crystal  space group  system  functional  result
CdHg3Te4  R3m  at 1 GPa  r²SCAN+D3(BJ)-ATM  average volume per atom 34.2 Å^3/atom
Cd2SiGeN4  I-4, tetragonal  -  PBEsol  relative permittivity ε_r (electronic contribution, averaged over directions) 6.255; n_∞ (orientational average) 2.501
YZnGa  P63mc, hexagonal  -  HSE06  average volume per atom 20.2 Å^3/atom
Ba4P2ClBr  P2/m, monoclinic  -  PBEsol  lowest ω_opt(Γ) (< 0 if imaginary) 51.68 cm-1
Hg3Zn2Te5  Imm2  -  HSE06  calculated direct band gap 0.691 eV
GaAlInBP4  Pm  -  PET-OMAD-S (machine-learned potential)  ΔE_mix vs. Amm2 GaAl2BP4 and Amm2 GaIn2BP4 11.45 meV atom⁻¹
AlSeH  P1  on the lattice of GaSeH  HSE06+D3(BJ)  calculated bandgap energy 2.48 eV
Ge2SiN4  Fd-3m  +3% biaxial strain in the (111) plane  r²SCAN  lattice parameter a 8.197 angstrom; density 5.538 g/cm³; average nearest-neighbor distance ⟨d_NN⟩ 1.879 angstrom; shortest Ge–X distance (X in the first shell) 2.015 angstrom; maximum distance from Ge to its first-shell neighbors 2.019 angstrom; ε_zz (z normal to the (111) plane) -0.811 %
TiRuCuSn  I-4m2, tetragonal  -  OFR2  mean density of states in a window of roughly ±0.2 eV centred on E_F 0.973 states/eV per atom; avg. Fermi velocity v_F 1.854 10⁵ m/s
H2HgF4  C2/m  -  optB88-vdW  m_e* 0.50 m₀
RbSnP  R3m  -  WC  average volume per atom 31.0 Å^3/atom
TaTiGeSi3  C2, monoclinic  -  r²SCAN  mean density of states in a window of roughly ±0.2 eV centred on E_F 0.246 states/eV per atom; Drude plasma energy ħω_p averaged over directions 4.308 eV; direction-averaged ρλ 21.17 10⁻¹⁶ Ω m²
PtAl5  P-3m1, trigonal  -  HSE06  mean density of states in a window of roughly ±0.2 eV centred on E_F 0.283 states/eV per atom; G_VRH 36.77 GPa; Young's modulus (Voigt–Reuss–Hill average) 98.56 GPa; elastic constant C11 133.4 GPa; elastic constant C12 74.75 GPa; elastic constant C13 86.64 GPa
CoIn2  P4/mmm  -  PBEsol  elastic constant C13 65.27 GPa; elastic constant C33 227.4 GPa; elastic constant C44 42.91 GPa; Drude plasma energy ħω_p averaged over directions 5.155 eV; ab-plane unscreened plasma frequency 5.598 eV; c-axis unscreened plasma energy 4.128 eV
Li2SnSSe2  Imm2, orthorhombic  -  r²SCAN  lowest ω_opt(Γ) (< 0 if imaginary) 48.35 cm-1
Cs2AgTlCl4F2  I4/mmm, tetragonal  -  SevenNet-l3i5+D3(BJ) (machine-learned potential)  average volume per atom 26.6 Å^3/atom